Simulation summary

aqueous-phase deprotonation [In(C6H5O2)(H2O)5]²⁺ → [In(C6H4O2)(H2O)4]⁺ + H⁺ + H2O, ligand, in any protonation state: catecholate | ωB97M-V/C-PCM//B3LYP-D4 with no outer waters and a literature proton hydration energy (remark: the same calculation in ωB97M-V/SMD missed its lab check) | dissociation constant (pKa, 25 °C): -7.9
deprotonation of aqueous [Co(H2O)6]³⁺ to give [Co(OH)(H2O)5]²⁺ and H⁺ | ωB97M-V/SMD//B3LYP-D4 with no outer waters and a literature proton hydration energy (remark: this method missed its lab check; the method's mean absolute error on like measurements is 4.1 log units) | dissociation constant (pKa, 25 °C): -7.5 | standard Gibbs energy of reaction (ΔrG°) at 25 °C: -42.9 kJ/mol
reaction [Fe(NH2OH)(H2O)5]²⁺ ⇌ [Fe(NH2OH)(OH)(H2O)4]⁺ + H⁺ in aqueous solution, ligand, in any protonation state: hydroxylamine | PBE0-D3(BJ)/SMD//B3LYP-D4 with 12 explicit outer waters (remark: the same calculation in ωB97M-V/SMD missed its lab check; the method's mean absolute error on like measurements is 2.2 log units) | dissociation constant (pKa, 25 °C): 8.4
aqueous equilibrium [Cu(C3H2O4)(H2O)2]⁻ ⇌ [Cu(C3H2O4)(OH)]²⁻ + H2O + H⁺, ligand, in any protonation state: malonate | ωB97M-V/SMD//B3LYP-D4 with no outer waters and a literature proton hydration energy (remark: this method missed its lab check; the method's mean absolute error on like measurements is 4.1 log units) | dissociation constant (pKa, 25 °C): 8.8 | standard Gibbs energy of reaction (ΔrG°) at 25 °C: 50.4 kJ/mol
deprotonation of [NbO(OH)3(H2O)2] to [NbO(OH)4(H2O)]⁻ and H⁺ in aqueous solution | ωB97M-V/SMD//B3LYP-D4 with no outer waters and a literature proton hydration energy (remark: this method missed its lab check; the method's mean absolute error on like measurements is 4.1 log units) | dissociation constant (pKa, 25 °C): 6.1 | standard Gibbs energy of reaction (ΔrG°) at 25 °C: 34.9 kJ/mol
protolysis of C2H3O2S⁻ in water (C2H3O2S⁻ ⇌ C2H2O2S²⁻ + H⁺), ligand, in any protonation state: thioglycolate | ωB97M-V/C-PCM//B3LYP-D4 with no outer waters and a literature proton hydration energy (remark: the same calculation in ωB97M-V/SMD missed its lab check) | dissociation constant (pKa, 25 °C): 16.3
H⁺ release in aqueous medium ([Ge(OH)4] + H2O ⇄ [Ge(OH)5]⁻ + H⁺) | PBE0-D3(BJ)/SMD//B3LYP-D4 with 12 explicit outer waters (remark: the same calculation in ωB97M-V/SMD missed its lab check; the method's mean absolute error on like measurements is 2.2 log units) | dissociation constant (pKa, 25 °C): 9.5
the aqueous equilibrium [Ga(C6H6O7)(H2O)4]⁺ ⇌ [Ga(C6H5O7)(H2O)3] + H2O + H⁺, ligand, in any protonation state: citrate | PBE0-D3(BJ)/SMD//B3LYP-D4 with no outer waters and a literature proton hydration energy (remark: the same calculation in ωB97M-V/SMD missed its lab check; the method's mean absolute error on like measurements is 4.1 log units) | dissociation constant (pKa, 25 °C): -0.1
H⁺ release in aqueous medium ([Cu(C2H6O7P2)(H2O)3] + H2O ⇄ [Cu(C2H5O7P2)(H2O)4]⁻ + H⁺), ligand, in any protonation state: 1-hydroxyethane-1,1-diphosphonate | r2SCAN-D4/SMD//B3LYP-D4 with no outer waters and a literature proton hydration energy (remark: the same calculation in ωB97M-V/SMD missed its lab check; the method's mean absolute error on like measurements is 4.0 log units) | dissociation constant (pKa, 25 °C): 6.9
reaction [Ru(C6H5O2)(H2O)4]²⁺ ⇌ [Ru(C6H4O2)(H2O)4]⁺ + H⁺ in aqueous solution, ligand, in any protonation state: catecholate | r2SCAN-D4/SMD//B3LYP-D4 with 12 explicit outer waters (remark: the same calculation in ωB97M-V/SMD missed its lab check; the method's mean absolute error on like measurements is 2.6 log units) | dissociation constant (pKa, 25 °C): -0.9
conversion of aqueous [BiF(H2O)7]²⁺ to [BiF(OH)(H2O)3]⁺ and H⁺ accompanied by loss of 3 H2O molecules | ωB97M-V/SMD//B3LYP-D4 with no outer waters and a literature proton hydration energy (remark: this method missed its lab check; the method's mean absolute error on like measurements is 4.1 log units) | dissociation constant (pKa, 25 °C): -3.1 | standard Gibbs energy of reaction (ΔrG°) at 25 °C: -17.9 kJ/mol
deprotonation of [SiF3(OH)(H2O)] to [SiF3(OH)2]⁻ and H⁺ in aqueous solution | ωB97M-V/C-PCM//B3LYP-D4 with no outer waters and a literature proton hydration energy (remark: the same calculation in ωB97M-V/SMD missed its lab check) | dissociation constant (pKa, 25 °C): -4.4
the aqueous equilibrium [HfF3(OH)(H2O)2] ⇌ [HfF3(OH)2(H2O)]⁻ + H⁺ | ωB97M-V/SMD//B3LYP-D4 with no outer waters and a literature proton hydration energy (remark: this method missed its lab check; the method's mean absolute error on like measurements is 4.1 log units) | dissociation constant (pKa, 25 °C): 3.8 | standard Gibbs energy of reaction (ΔrG°) at 25 °C: 21.9 kJ/mol
aqueous-phase deprotonation [Ce(C2H3O2)(H2O)7]²⁺ → [Ce(C2H3O2)(OH)(H2O)5]⁺ + H⁺ + H2O, ligand, in any protonation state: acetate | r2SCAN-D4/SMD//B3LYP-D4 with 12 explicit outer waters (remark: the same calculation in ωB97M-V/SMD missed its lab check; the method's mean absolute error on like measurements is 2.6 log units; Ce's f orbital was held fixed, which can move it by several kJ/mol) | dissociation constant (pKa, 25 °C): 4.5
aqueous equilibrium [RuF5(H2O)]²⁻ ⇌ [RuF5(OH)]³⁻ + H⁺ | LC-ωPBE-D3(BJ)/SMD//B3LYP-D4 with no outer waters and a literature proton hydration energy (remark: the same calculation in ωB97M-V/SMD missed its lab check; the method's mean absolute error on like measurements is 4.1 log units) | dissociation constant (pKa, 25 °C): 16.0
dissociation of [Fe(OH)(H2O)5]⁺ into [Fe(OH)2(H2O)4] and H⁺ in aqueous solution | PBE0-D3(BJ)/SMD//B3LYP-D4 with 12 explicit outer waters (remark: the same calculation in ωB97M-V/SMD missed its lab check; the method's mean absolute error on like measurements is 2.2 log units) | dissociation constant (pKa, 25 °C): 8.5
deprotonation of [WO2(C2H4NO2)(OH)(H2O)] to [WO2(C2H4NO2)(OH)2]⁻ and H⁺ in aqueous solution, ligand, in any protonation state: glycinate | ωB97M-V/SMD//B3LYP-D4 with 12 explicit outer waters plus a DLPNO-CCSD(T) correction found without them (remark: the same calculation in ωB97M-V/SMD missed its lab check; the method's mean absolute error on like measurements is 1.9 log units) | dissociation constant (pKa, 25 °C): 3.9
deprotonation of [Ta(C2O4)(OH)3(H2O)] to [Ta(C2O4)(OH)4]⁻ and H⁺ in aqueous solution, ligand, in any protonation state: oxalate | LC-ωPBE-D3(BJ)/SMD//B3LYP-D4 with no outer waters and a literature proton hydration energy (remark: the same calculation in ωB97M-V/SMD missed its lab check; the method's mean absolute error on like measurements is 4.1 log units) | dissociation constant (pKa, 25 °C): 2.0
aqueous equilibrium [BaCl(H2O)7]⁺ + H2O ⇌ [BaCl(OH)(H2O)7] + H⁺ | ωB97M-V/SMD//B3LYP-D4 with 12 explicit outer waters (remark: this method missed its lab check; the method's mean absolute error on like measurements is 1.6 log units; a structure keeps a stray imaginary mode; a species often fell apart among outer waters) | dissociation constant (pKa, 25 °C): 15.1 | standard Gibbs energy of reaction (ΔrG°) at 25 °C: 86.4 kJ/mol
reaction [Ni(NH3)3(H2O)3]²⁺ ⇌ [Ni(NH3)3(OH)(H2O)2]⁺ + H⁺ in aqueous solution | PBE0-D3(BJ)/SMD//B3LYP-D4 with no outer waters and a literature proton hydration energy (remark: the same calculation in ωB97M-V/SMD missed its lab check; the method's mean absolute error on like measurements is 4.1 log units) | dissociation constant (pKa, 25 °C): 14.7
ionization equilibrium [MoO2(OH)(H2O)3]⁺ ⇌ H⁺ + [MoO2(OH)2(H2O)] + H2O in aqueous media | r2SCAN-D4/SMD//B3LYP-D4 with 12 explicit outer waters (remark: the same calculation in ωB97M-V/SMD missed its lab check; the method's mean absolute error on like measurements is 2.6 log units) | dissociation constant (pKa, 25 °C): 2.1
dissociation of [Co(HO2)(H2O)5]⁺ into [Co(HO2)(OH)(H2O)4] and H⁺ in aqueous solution, ligand, in any protonation state: peroxide | LC-ωPBE-D3(BJ)/SMD//B3LYP-D4 with no outer waters and a literature proton hydration energy (remark: the same calculation in ωB97M-V/SMD missed its lab check; the method's mean absolute error on like measurements is 4.1 log units) | dissociation constant (pKa, 25 °C): 12.9
dissociation of [FeF(H2O)5]⁺ into [FeF(OH)(H2O)4] and H⁺ in aqueous solution | r2SCAN-D4/SMD//B3LYP-D4 with no outer waters and a literature proton hydration energy (remark: the same calculation in ωB97M-V/SMD missed its lab check; the method's mean absolute error on like measurements is 4.0 log units) | dissociation constant (pKa, 25 °C): 10.5
the aqueous equilibrium C3H5N2⁺ ⇌ C3H4N2 + H⁺, ligand, in any protonation state: pyrazole | ωB97M-V/SMD//B3LYP-D4 with 12 explicit outer waters (remark: the method's mean absolute error on like measurements is 1.1 log units; a structure keeps a stray imaginary mode) | dissociation constant (pKa, 25 °C): 2.6 | standard Gibbs energy of reaction (ΔrG°) at 25 °C: 14.7 kJ/mol
reaction [NbOCl(OH)3(H2O)]⁻(aq) ⇌ [NbOCl(OH)4]²⁻(aq) + H⁺(aq) | ωB97M-V/C-PCM//B3LYP-D4 with no outer waters and a literature proton hydration energy (remark: the same calculation in ωB97M-V/SMD missed its lab check) | dissociation constant (pKa, 25 °C): 10.0
the aqueous equilibrium [NbOF3(OH)(H2O)]⁻ ⇌ [NbOF3(OH)2]²⁻ + H⁺ | ωB97M-V/SMD//B3LYP-D4 with 12 explicit outer waters (remark: this method missed its lab check; the method's mean absolute error on like measurements is 1.6 log units) | dissociation constant (pKa, 25 °C): 6.1 | standard Gibbs energy of reaction (ΔrG°) at 25 °C: 34.7 kJ/mol
protolysis of C6H8NO6⁻ in water (C6H8NO6⁻ ⇌ C6H7NO6²⁻ + H⁺), ligand, in any protonation state: nitrilotriacetate | r2SCAN-D4/SMD//B3LYP-D4 with 12 explicit outer waters (remark: the method's mean absolute error on like measurements is 2.0 log units) | dissociation constant (pKa, 25 °C): 3.0
the aqueous equilibrium [MoO3(C2H4NO2)(H2O)]⁻ ⇌ [MoO3(C2H4NO2)(OH)]²⁻ + H⁺, ligand, in any protonation state: glycinate | LC-ωPBE-D3(BJ)/SMD//B3LYP-D4 with no outer waters and a literature proton hydration energy (remark: the same calculation in ωB97M-V/SMD missed its lab check; the method's mean absolute error on like measurements is 4.1 log units) | dissociation constant (pKa, 25 °C): 13.8
aqueous equilibrium [Ni(OH)3(H2O)3]⁻ ⇌ [Ni(OH)4]²⁻ + 2 H2O + H⁺ | PBE0-D3(BJ)/SMD//B3LYP-D4 with no outer waters and a literature proton hydration energy (remark: the same calculation in ωB97M-V/SMD missed its lab check; the method's mean absolute error on like measurements is 4.1 log units) | dissociation constant (pKa, 25 °C): 15.5
reaction [Ru(C2H3O2)(H2O)5]²⁺ ⇌ [Ru(C2H3O2)(OH)(H2O)4]⁺ + H⁺ in aqueous solution, ligand, in any protonation state: acetate | ωB97M-V/C-PCM//B3LYP-D4 with no outer waters and a literature proton hydration energy (remark: the same calculation in ωB97M-V/SMD missed its lab check; a structure keeps a stray imaginary mode) | dissociation constant (pKa, 25 °C): -8.9
deprotonation of [SeO(OH)2] to [SeO2(OH)]⁻ and H⁺ in aqueous solution | ωB97M-V/SMD//B3LYP-D4 with 12 explicit outer waters (remark: this method missed its lab check; the method's mean absolute error on like measurements is 1.6 log units) | dissociation constant (pKa, 25 °C): 3.2 | standard Gibbs energy of reaction (ΔrG°) at 25 °C: 18.0 kJ/mol
reaction [SiO(OH)3]⁻(aq) ⇌ [SiO2(OH)2]²⁻(aq) + H⁺(aq) | ωB97M-V/SMD//B3LYP-D4 with 12 explicit outer waters plus a DLPNO-CCSD(T) correction found without them (remark: the same calculation in ωB97M-V/SMD missed its lab check; the method's mean absolute error on like measurements is 1.9 log units) | dissociation constant (pKa, 25 °C): 13.3